| compound | case | method | remark | a_iso(²⁷Al) [MHz] | axial part b of the aluminum-27 hyperfine interaction (A∥ = A_iso + 2b) [MHz] |
|---|---|---|---|---|---|
| corundum (Al2O3) | C(Al)-La(Al) pair, charge 0, spin 1/2, about C1 symmetry, nucleus: Al with 6 O at 1.83 to 1.98 Å, 2.67 Å from the atom with the most spin | DD-PBE0 on HSE06 geometries | the isotropic part lacks core polarization | 26.1 | 2.18 |
| AlN | Sc(Al)-Si(Al) pair, charge 0, spin 1/2, about C1 symmetry, nucleus: Al with 4 N at 1.87 to 1.90 Å, 5.32 Å from the atom with the most spin | DD-PBE0 on HSE06 geometries | the isotropic part lacks core polarization | 33.9 | 1.21 |